## ZrTi2Sn2Se10 (C2/m), free-standing 2D crystal, 2 monolayers
LDA results
E_vac − E_VBM: 5.73 eV

## BiSb3SeTe5 (Cm), free-standing 2D crystal, 1 layer thick
r²SCAN+D4 results
remark: doubtful
conduction band minimum below the vacuum level: 4.17 eV

## Fe2Co3Ni2 (C2/m)
HSE06 results
magnetic moment: 1.93 μB per atom

## MgZn3Se3Te (11-20) (P3m1), 10.3 Å thick film
HISS results
theoretical band gap Eg: 2.91 eV

## Cu2ZnSiO4 (010) (C2/m), 5.6 Å thick film
HSE12 results
conduction band minimum below the vacuum level: 2.93 eV

## Pd2Au7CuSn6 (Pm), Li_Au (site 6 of 7), 1 of 14 replaced
PBEsol results
density of states within about 0.4 eV of the Fermi energy: 0.354 states/eV per atom

## BaIrO3 (P63mc), (10-10) surface, 14.8 Å film
PBEsol results
density of states within about 0.2 eV of the Fermi energy: 0.491 states/eV per atom

## AgGaP2S6 (C2)
PET-OMat-S+D3(BJ) (machine-learned potential) results
atomic volume: 20.2 Å3/atom

## Hf2Zr2VS10 (C2/m), neutral S_i, 30-atom supercell, referenced to the pure elements
PET-OMat-S (machine-learned potential) results
remark: doubtful: it includes the strain energy of another functional's geometry
ΔEf: 1.18 eV

## MgCdZn2O4 (P-42m), neutral Va_Zn, 32 atoms/cell
DD-r²SCANH results
theoretical maximum gap around the Fermi energy: 1.642 eV
total spin moment ms of the cell: 2 Bohr magnetons
maximum site-projected spin moment: 0.403 Bohr magnetons

## Ca3PdIn3Ge2 (10-10) (P-62m), 12.6 Å thick film
optB88-vdW results
remark: doubtful: it includes the strain energy of another functional's geometry
surface formation energy: 0.92 J m⁻²

## Fe3Ni (Immm)
mBEEF results
remark: doubtful: it includes the strain energy of another functional's geometry
formation enthalpy: -0.05 eV atom⁻¹